First-principles data

triclinic P2PdSi3 (P1); r2SCAN; unit cell dimension a: 4.847 angstrom; cell parameter along the b axis: 5.541 angstrom; c: 8.094 angstrom
Sc2HfGe2 (P4/mbm), (100) surface, 3.6 Å film; r2SCAN+SOC (remark: doubtful: it includes the strain energy of another functional's geometry); γ_surf: 1.9 J m⁻²
monoclinic Ge2Ir (C2/m), V_Ge^0 (site 2 of 3), simulation box of 36 atoms; r2SCAN (remark: doubtful); average DOS within approximately ±0.4 eV of the Fermi level: 0.359 states/eV per atom
monoclinic Al2Ga4P3Sb3 (Cm), In_Al (next to 2 P and 2 Sb), 1 out of 6; PBEsol; ΔE_sub: 0.3 eV
cubic AlNbO4 (F-43m), F_O, 1 out of 16; MS-PBEl; net μ_spin per cell: 1 μB
rhombohedral BaBi2O4 (R-3m), 2D sheet, number of layers: 1; HISS; calculated band gap E_g: 4.1 eV
orthorhombic Mo2S8TiW (Pmm2), Sc_Mo (site 2 of 2), 1 out of 4; HSE06+D3(BJ); average DOS within approximately ±0.4 eV of the Fermi level: 0.162 states/eV per atom
rhombohedral ordered Mg0.25Zn0.75Se0.75Te0.25 (R3m), (11-20) surface plane, thickness t = 10.3 Å; optB86b-vdW; valence band maximum below the vacuum level: 5.6 eV
monoclinic FO3SeY (P2_1/c), P_O (3-fold site), 1 out of 12; PBEsol (remark: doubtful); calculated width of the largest electronic gap close to E_F: 1.852 eV
tetragonal Li2O4SiSr (I-42m), V_Li^0, 32 atoms per supercell, pure elements as reference; PBEsol; ΔE_f: 4.5 eV
Ti4CuSi4 (C2/m), neutral Si vacancy (9-fold site), 27-atom cell, from the pure elements; r2SCAN; ΔE_f: 3.0 eV
monoclinic AlCu4 (C2/m); PBEsol; average volume per atom: 12 Å³ per atom
monoclinic ordered InGaS0.5Te2.5 (Cm), (010) surface plane, thickness t = 6.2 Å; HSE06 (remark: doubtful: the cells may differ in a second way, such as a distortion that only some of them made, so their differences needn't come from the stated change); calculated band gap E_g: 2.0 eV
A15 PdV3, Nb_Pd, 1 out of 8; PBEsol; ΔE_sub: 0.7 eV
rhombohedral In3Se (R-3m); r2SCAN; unit cell dimension a: 3.985 angstrom; c: 23.35 angstrom; calculated density: 6.568 g cm⁻³; nearest-neighbor distance averaged over all atoms: 2.969 angstrom; average distance between Se and its 6 nearest neighbours: 2.922 angstrom
monoclinic PtS8Sn2Ti (P2/m), V_S^0 (next to 2 Sn and 1 Ti), simulation box of 24 atoms; r2SCAN+D3(BJ); average DOS within approximately ±0.4 eV of the Fermi level: 0.132 states/eV per atom
orthorhombic Cs2Cu2Te4Zr (C222), Lu_Zr, 1 out of 4; PET-OMat-S (machine-learned potential); ΔE_sub: 0.0 eV
monoclinic Nb2O7Sr2 (C2/m), (110) surface plane, thickness t = 11.2 Å; r2SCAN; valence band maximum below the vacuum level: 6.4 eV
YPd2Sn (P63/mmc), (10-10) surface, 11.8 Å film; PBEsol; average DOS within approximately ±0.2 eV of the Fermi level: 0.490 states/eV per atom
hexagonal AgCu7 (P-6m2); SevenNet-0 (machine-learned potential); average volume per atom: 13 Å³ per atom
Hf3ZrPt4Ga2Bi2 (C2); HSE06; E_form: -1.0 eV atom⁻¹
rhombohedral Co7FeSnTa3 (R3m); PBEsol+DMFT; largest screened d-shell local moment in the paramagnetic phase: 0.933 μB; largest instantaneous d-shell magnetic moment: 1.964 μB; quasiparticle mass enhancement 1/Z: 1.571
SrBe2P2 (I4/mmm), neutral P vacancy, 25-atom cell; r2SCAN; calculated width of the largest electronic gap close to E_F: 0.895 eV; calculated energy of the lowest unoccupied state relative to the highest occupied state: 0.000 eV
C54 TiSi2 (Fddd); N12; average DOS within approximately ±0.4 eV of the Fermi level: 0.385 states/eV per atom